Computed values

At the PET-MAD-S 1.6 (machine-learned potential) level, PdIn2 (space group I4/mcm) shows a bulk modulus B of 70 GPa. At the DFT (PBEsol) level, MgCa4 (space group I4/m, No. 87) shows a bulk modulus B of 20 GPa. At the rVV10 level, Pb2SrO2Br2 (space group C2/m, No. 12) shows a bulk modulus B of 27 GPa. At the DFT (PBEsol) level, RhNb4 (space group R-3m, No. 166) shows a bulk modulus B of 207 GPa.